Sr5SnSi2 (space group I4/mcm) by r²SCAN => interband imaginary permittivity ε″ at 0.5 eV 2.4, interband imaginary permittivity ε″ at 0.75 eV 6.3, interband imaginary permittivity ε″ at 1 eV 6.7, interband imaginary permittivity ε″ at 1.25 eV 7.4, interband imaginary permittivity ε″ at 1.5 eV 11, interband imaginary permittivity ε″ at 2 eV 16